DFT results

DFT-LDA gives orthorhombic ordered Cs0.5K0.5S [Imm2] an E_form of -1.04 eV per atom.
SevenNet-0 (machine-learned potential) gives MgHgZn2Te4 [I-42m] an E_form of -0.51 eV per atom.